First-principles data

compound; space group; case; theory; remark; result
Rh2LaB2N; I4/mmm; O on the N site (ON), 1 in 5; PBEsol+DMFT; -; "largest lasting moment of a d shell in the paramagnet 0.032 μB; largest instantaneous moment of a d shell 1.228 μB"
Ti2MgCaO6; R3; Ag on the Mg site (AgMg), 1 in 4; DFT (LDA); doubtful: it includes the strain energy of another functional's geometry; substitution energy 6.29 eV